DFT results

Formula  Space group  System  Functional  Result
Co4Ni4Ge3Si5  #6  -  PBEsol  lattice parameter along the a axis 5.797 Å; unit cell dimension b 3.142 Å; unit-cell edge length c 10.59 Å; density ρ 7.136 g/cm3; nearest-neighbor distance averaged over all atoms 2.278 Å; angle between the a and c axes of the conventional cell 90.17 degrees
Zn2AsF  #160  P = 2 GPa  PBE  lattice parameter along the a axis 4.196 Å; density ρ 5.600 g/cm3; nearest-neighbor distance averaged over all atoms 2.250 Å; Zn-site bond length averaged over the 4 nearest neighbours 2.401 Å
ZrTiN2  #59  -  PBE  lattice parameter along the a axis 3.132 Å; unit cell dimension b 4.457 Å; unit-cell edge length c 6.268 Å; density ρ 6.343 g/cm3; nearest-neighbor distance averaged over all atoms 2.173 Å
EuNi7In6  Ibam  -  PBE+U  lattice parameter along the a axis 8.114 Å; unit cell dimension b 9.389 Å; unit-cell edge length c 12.58 Å